First-principles data

Task: estimate the LDA result for BiTeS₂O(100) (P4/nmm, tetragonal) (11.8 Å thin film).
Answer: work function Φ 4.9 eV